Calculated properties

Compound & Symmetry & System & Theory & Remark & Specific surface energy [J/m^2] & observed \\
\hline
PtBe$_4$Al & R-3m, #166 & (01-12) surface plane & DFT (r2SCAN) & - & 1.80 & - \\
Hf$_2$Al$_5$Si & P-4m2, #115 & (113) surface plane & DFT (r2SCAN) & - & 1.73 & - \\
Hf$_6$Al$_7$ & R-3m, #166 & (11-20) surface plane & DFT (r2SCAN) & - & 1.96 & - \\
NH4Ga3F9 & P63mc & (10-11) surface & DFT (PBEsol) & perhaps lowered by a distortion & 0.06 & - \\
BaNi$_2$P$_8$ & I4/mmm, #139 & (211) surface plane, spin polarization neglected & DFT (r2SCAN) & perhaps lowered by a distortion & 0.29 & - \\
takedaite (Ca$_3$(BO$_3$)$_2$) & - & (01-12) surface plane & DFT (r2SCAN) & - & 0.85 & - \\
AcIn$_3$ & P6$_3$/mmc, #194 & (10-10) surface plane & r²SCAN+rVV10 & - & 0.89 & - \\
SiC & Pnnm & (100) surface & DFT (r2SCAN) & - & 3.21 & SiC (hexagonal, P63mc): mean surface energy = 3 J/m² \\
Co$_3$InSnS$_2$ & R-3m, #166 & (0001) surface plane, spin polarization neglected & DFT (r2SCAN) & may be polar & 0.99 & - \\
Ni$_2$Be$_6$Si & I4$_1$/amd, #141 & (211) surface plane, spin polarization neglected & DFT (r2SCAN) & - & 2.24 & - \\
Cu$_2$ZnGeTeS$_3$ & Cm, #8 & (001) surface plane & DFT (r2SCAN) & may be polar & 0.86 & - \\
ZnAl$_2$SiN$_4$ & P-42m, #111 & (101) surface plane & DFT (r2SCAN) & - & 2.64 & - \\
KVCl$_6$ & C2/c, #15 & (20-3) surface plane & DFT (r2SCAN) & perhaps lowered by a distortion & 0.10 & - \\
Pd$_2$TiO$_6$ & P4$_2$/mnm, #136 & (100) surface plane & DFT (r2SCAN) & - & 1.55 & - \\
ThSn$_2$N & P4/nmm, #129 & (001) surface plane & DFT (r2SCAN) & - & 0.65 & - \\
LiCr(CO$_3$)$_2$ & R-3, #148 & (0001) surface plane & r²SCAN+U & - & 0.41 & - \\